First-principles data

Crystal & System & Method & Remark & Quadrupole coupling C_Q of ¹⁷O [MHz] \\
\hline
InGaZnO4 (amorphous) & O atom (bonded to 3 In and 2 Ga; 3.25 Å from the defect) at an O vacancy holding one H (charge +1; as H on metal; the missing O was bonded to 2 In, 1 Ga and 1 Zn; nearest metals Ga at 2.0 Å, In at 2.3 Å, Zn at 2.3 Å, In at 2.4 Å and Zn at 3.3 Å) & LAK on r2SCAN geometries & such values missed their lab check; a learned potential made the glass; the sign means little, as η is near 1 & -2.76 \\